With DFT-r2SCAN, we obtain for orthorhombic Sc3Hf2ZrRu6 [No. 71] a density of states within about 0.4 eV of the Fermi level of 0.488 states/eV per atom, a highest zone-centre vibration of the computed cell of 286.4 cm⁻¹ and an energy of mixing from ScZrRu2 and ScHfRu2 in the Fm-3m structure of -0.041 meV/atom.